## NbW3O8 [P2/m]
DFT-PBE results
bulk modulus: 271 GPa

## ordered Hf0.75Zr0.25O2 [P-4m2], (110) biaxial strain, ε = +3%
GLLB-SC results
effective mass of electrons: 1.15 mₑ